Computed values

When Ba2O6ThTi (P4/mmm) is calculated with r2SCAN meta-GGA, the mean atomic volume is 15.8 A^3/atom.